Computed values

| compound | space group | system | theory | vacuum work function [eV] |
|---|---|---|---|---|
| hexagonal N1 Na3 | P6/mmm | (11$\bar{2}$0) face, film 8.9 angstroms in thickness | AM05 | 1.49 |
| tetragonal ordered In$_{0.2}$Al$_{0.8}$ | I4/mmm | (110) face, film 6.3 angstroms in thickness | DFT (PBEsol) | 4.30 |
| Ga3As2Sb | Imm2 | (010) surface, 6.2 Å film | DFT (PBEsol) | 4.72 |
| monoclinic Ge1 Si1 Ti1 Zr1 | P2$_{1}$/m | (010) face, film 7.4 angstroms in thickness | DFT (PBE) | 3.79 |